We ran r2SCAN on an isolated 0.71 nm thick (111) slab of cubic Ag (silver) [Fm3̄m] (3 layers of atoms, upper face decorated with ordered oxygen adatoms at an areal density of 6.9 nm⁻²) (remark: magnetic here, unlike the bulk, perhaps spuriously) and found that its geometry-optimised interlayer separation (layers 1 and 2 from the top) is 2.358 Å and its geometry-optimised interlayer separation (layers 2 and 3 from the top) is 2.343 Å.

When an O atom (bonded to 2 Ga and 1 Zn; 3.04 Å from the defect) at an O vacancy holding one H (charge -1; as H on metal; the missing O was bonded to 2 Ga and 1 Zn; nearest metals Ga at 1.2 Å, Ga at 1.8 Å, Zn at 2.1 Å, Ga at 3.4 Å and Ga at 3.7 Å) in Ga-Zn-O in the amorphous phase (Ga:Zn at. ratio 1:1) is calculated with r2SCAN (remark: not checked against measurements; a learned potential made the glass; metals trap two of the electrons; without the cell's charged background, about 0.2 eV higher per unit of positive charge; with the core hole its sign may differ), the initial-state contribution to the O 1s binding energy shift from the average over O atoms in the defect-free film is 0.48 eV and the O 1s binding energy shift in the initial-state approximation, relative to the same atom without the defect is 0.23 eV.

When an ordered monolayer of the phosphonic acid C11H25O4P (R-PO(OH)2 → RPO3H* + H*, R = 11-hydroxyundecyl, H* on a surface anion) on clean wurtzite ZnO(101̄0) slab is calculated with optB88-vdW on rev-vdW-DF2 geometries (remark: not checked against measurements; a small difference, which magnifies errors; at one density or more, protons moved, so the layer isn't quite the equation's product), the differential reaction energy per molecule from 2.39 to 2.98 molecules/nm² (negative = favorable) is -4.6 eV.

When a Ga atom (bonded to 4 O; 3.94 Å from the defect) at an O vacancy (charge +2; the missing O was bonded to 2 Ga and 1 Zn; nearest metals Ga at 2.0 Å, Zn at 2.1 Å, Zn at 2.7 Å, Ga at 3.2 Å and Ga at 3.2 Å) in amorphous oxide with a metal composition of In:Ga:Zn = 2:3:1 is calculated with HSE06 on r2SCAN geometries (remark: such values missed their lab check; a learned potential made the glass; includes a lasting rearrangement of the glass), the ⁷¹Ga quadrupole coupling constant (C_Q) is 16.3 MHz.

We ran rev-vdW-DF2//r2SCAN+rVV10 on the reaction H(surface) + HCl(g) → Cl(surface) + H2(g) on H-covered 4H-SiC(0001) face (H:Si = 1:1 in the top layer) after 3.1 H per nm² are replaced by Cl (0.98 nm² surface cell) (remark: r2SCAN+rVV10 missed its lab check on metals; on the hexagonally stacked one of this polytype's two terraces) and found that its average ΔE of reaction over the coverage range from zero to the present coverage is -0.94 eV and its ΔEr averaged over the coverage interval starting at 1.0 nm⁻² and ending at this coverage is -0.94 eV.

We ran r2SCAN ΔSCF on r2SCAN+rVV10 geometries on a Cl atom (bonded to Zr; one of 4 alike) of intact adsorbed ZrCl4 on amorphous Si3N4 with 4.3 F and 4.3 NH per nm² (coverage 0.86 per nm²) (remark: not checked against measurements; one small patch, and a learned potential made the glass; the surface is metastable, as it has a lower form) and found that its Cl 2p3/2 binding energy minus that of Cl bonded to Zr in gaseous ZrCl₄ is -2.12 eV, its initial-state contribution to the Cl 2p3/2 core-level shift relative to Cl bonded to Zr in gas-phase ZrCl₄ is -1.17 eV and its final-state contribution to the Cl 2p3/2 core-level shift relative to Cl bonded to Zr in gas-phase ZrCl₄ is -0.95 eV.

When a Cl atom (bonded to Al, and to Hf of the surface; one of 2 alike) of intact adsorbed AlCl3 on monoclinic HfO₂ with a fluorinated (001) face carrying bridging fluorine at an areal density of 7.6 nm⁻² (surface coverage 0.95 nm⁻²) is calculated with HSE06 ΔSCF on r2SCAN+rVV10 geometries (remark: its lab check passed, but had no case like this; one of several forms of this termination; the surface is metastable, as it has a lower form), the EB(Cl 2p3/2) (adsorbate-free surface E_vac = 0, calibrated to one experimental line) is 204.84 eV.

We ran PBEsol on Sb substituting for Mo at a ⟨100⟩ edge dislocation in cubic Mo (molybdenum) [Im3̄m] (⟨100⟩(011) slip system, dislocation line along ⟨011⟩, one defect every 8.9 Å along the dislocation) (remark: the same calculation in r2SCAN missed its lab check in other metals) and found that its segregation energy to the dislocation, sign chosen so that positive means attraction is 1.51 eV.

When hydrogen interstitial defect in a-In-Ge-O, In/Ge = 5/1 (N = 155 atoms, sample 6) is calculated with HSE06 + transition-state theory with r2SCAN prefactors (remark: a learned potential made the glass; the activation energy is too high, to judge by measurements on In-Ga-Zn oxides), the log D (base 10, D in cm²/s) for the +1 charge state at 100 °C is -15.7, the log D (base 10, D in cm²/s) for the +1 charge state at 200 °C is -12.7, the log D (base 10, D in cm²/s) for the +1 charge state at 300 °C is -10.9 and the log D (base 10, D in cm²/s) for the +1 charge state at 400 °C is -9.7.

We ran rev-vdW-DF2 on an ordered monolayer of the sulfonic acid C6H6O3S (R-SO3H → RSO3* + ½ H2, R = phenyl) on (111) face of bare rhodium (remark: this kind of calculation missed its lab check) and found that its grafting density giving the lowest per-molecule energy (of 3.22, 4.02 and 4.6) is 4.02 molecules/nm².

We ran transition-state theory with Eckart tunneling on PBE0-D3(BJ)//ωB97X-D3(BJ) on the gas-phase proton-transfer reaction Ta(CH₃O)₅ + N₂H₄ → Ta(NH₂NH)(CH₃O)₄ + CH₃OH (remark: the same calculation in ωB97M-V missed its lab check on rates) and found that its log10 of the high-pressure-limit rate constant (cm³ molecule⁻¹ s⁻¹) at 100 °C is -16.5, its log10 of the high-pressure-limit rate constant (cm³ molecule⁻¹ s⁻¹) at 200 °C is -16.2, its log10 of the high-pressure-limit rate constant (cm³ molecule⁻¹ s⁻¹) at 300 °C is -15.9 and its log10 of the high-pressure-limit rate constant (cm³ molecule⁻¹ s⁻¹) at 400 °C is -15.7.

We ran HSE06 on an O vacancy with added F near the interface of SiO2 on the polar faces of Al0.25Ga0.75N (1.0 Å into the amorphous SiO2 from interface 1, the metal face, (0001), of Al0.25Ga0.75N against SiO2) (remark: one site in one model) and found that its spin-only total magnetic moment of the supercell, charge state +1 is 0.00 μ_B, its shortest interatomic distance from the F atom to a bonded neighbour, Si, charge state +1 is 1.726 Å and its q_IAO(F), charge state +1 is -0.46 e.

We ran PBEsol on r2SCAN geometries on vacancy-assisted Be migration in hexagonal VN (vanadium nitride) [P6̄m2] (at a N lattice site with a paired N vacancy, rich limits bounded by the pure elements or by spontaneously forming vacancies, no competing compounds included) (remark: the same calculation in r2SCAN missed its lab check; a structure wasn't relaxed in its final electronic state; diffusion in real samples may be far faster) and found that its Ea for diffusion, equilibrium cv, V-rich is 3.16 eV and its Ea for diffusion, equilibrium cv, N-rich is 5.92 eV.

We ran ωB97M-V//ωB97X-D3(BJ) on gaseous MoCl(NCMe)2 (name: bis(acetonitrile)chloromolybdenum) and found that its ΔE for cation relaxation from the neutral equilibrium structure to a rearranged structure is -1.27 eV and its ΔE_relax (anion, neutral geometry → anion geometry) is -0.39 eV.

We ran ωB97M-V//ωB97X-D3(BJ) on the gas-phase dissociation NbF5(NHMe2)⁺ (in loosely held pieces) → NbF5 + HNMe2⁺ (remark: not checked against measurements) and found that its ΔE_diss(0 K) is 0.47 eV.

When a substitutional C impurity at the O site next to a substitutional Ti impurity at the Zr site (C_O–Ti_Zr) in monoclinic zirconia [P2₁/c] (charge -1, spin 1/2, on the O site with 4 Zr at a mean 2.21 Å, about C1 symmetry, nucleus: Ti with 6 O at 1.91 to 2.42 Å and 1 C at 1.99 Å, part of the defect, 1.99 Å from the atom with the most spin) is calculated with r2SCAN on HSE06 geometries (remark: transition-metal guests' couplings missed their lab check; this charge is never the stable one; much of the isotropic part may be the PAW potential's error; the orbital term is left out, and may be large; in a test radical the isotropic part was over 25% off the all-electron value), the isotropic part of the ⁴⁷Ti hyperfine tensor is 5.07 MHz.

We ran r2SCAN+rVV10//rev-vdW-DF2 on the reaction H2* → 2 H* on Si-terminated PtSi(011) (axes b < a < c) precovered with 15.8 Si per nm² (surface cell area 1.58 nm²) (remark: the same calculation in rev-vdW-DF2 missed its lab check on clean surfaces' barriers; the search may have missed a lower arrangement of the layer) and found that its Ea from the adsorbed reactant is 0.63 eV and its transition-state energy relative to the gas-phase reactant is 0.57 eV.

We ran r2SCAN molecular dynamics on the recoil ejection of H from the surface of HCl-modified H-Si(110) (originally one H on each top Si, 2.4 HCl/nm² added) (individual trajectory of hydrogen recoiling perpendicularly outward from the very top of the slab, initial kinetic energy 4.033 eV, 1 H–Si bond to the surface, 0 K, 1.25 nm² cell) and found that its highest force resisting the escape of H from the surface is 2.99 eV/Å, its hydrogen height increase Δh at peak force is 0.62 Å, its angle between the flight direction and the surface normal as the H comes clear is 36 deg, its lateral kinetic energy of the H atom as it clears the surface is 0.10 eV, its substrate kinetic energy as the hydrogen atom escapes from the surface is 0.07 eV and its max. displacement in the slab as the H gets clear is 0.11 Å.

When gaseous RuF2 (name: ruthenium difluoride) is calculated with G0W0@ωB97X-D3(BJ)//ωB97X-D3(BJ) (remark: not checked against measurements), the vertical ionization energy from occupied level 13 (counted from the HOMO, degenerate levels as one) is 34.9 eV and the vertical ionization energy from occupied level 14 (counted from the HOMO, degenerate levels as one) is 35.5 eV.

We ran PBEsol on the band of the antisymmetric N-C stretch of CH3 bonded to N (mixed with the rock of CH3 bonded to N; the lower in wavenumber of 2 such; one mode per cell) at the reacting site after the step O-Mo(NMe2)3* → O-MoH(NMe2)2* + MeN=CH2 (earlier: Mo(NMe2)4 binds at O-H and loses NMe2 as HNMe2) on α-cristobalite SiO2(101) with 4.9 single silanols per nm² (1.6 nm² cell) (remark: not checked against measurements; the product may have lower forms) and found that its integrated IR absorption intensity per cell, polarised along the surface normal is 0.0 km/mol.

We ran HSE06 on V_OH defect (one H inside an O vacancy) in a-In-Ga-Sn-O with In:Ga:Sn = 1:1:1 (remark: a learned potential made the glass; not checked against measurements; in r2SCAN it would probably ionise first at some sites) and found that its standard deviation over sites of the lowest single-hop barrier, charge +1, from H on metal to a hydroxyl is 0.52 eV.

When the etch step *GaF + *NH + HF(g) + H2O(g) → *GaF-F + *NH-H + H2O(g) (HF splitting its H-F bond over GaF and NH, with H2O as the proton's relay) on GaN(101̄0) surface with one terminal Ga-F bond per top-layer Ga and one terminal N-H bond per top-layer N (0.99 nm² surface cell) is calculated with r2SCAN+rVV10, the theoretical pre-reaction bandgap of the thin slab with surface states is 2.90 eV and the theoretical electronic gap of the thin product slab (surface states included, no gas-phase products present) is 2.90 eV.

When InGaZnO4 (R3m) with Ta on 11.1% of the Zn sites (1.4×10²¹ cm⁻³) (crystal with Ga and Zn in separate layers, periodic array of neutral dopants, at the undoped r2SCAN lattice, site symmetry m, no spin-orbit coupling) is calculated with HSE06 on r2SCAN geometries (remark: not checked against measurements), the theoretical host bandgap before doping is 2.995 eV.

We ran r2SCAN+rVV10 on fluorinated bixbyite Y₂O₃(111) (3.1 bridging F/nm²) after adsorption of 4.1 HF/nm² (1.94 nm² surface cell) (remark: a rebuilt layer, which a real surface needn't reach) and found that its q_F from Bader charge analysis, averaged over added F with 3 Y in the first coordination shell is -0.85 e and its average F–Y distance for added F with 3 bonded Y neighbours is 2.362 Å.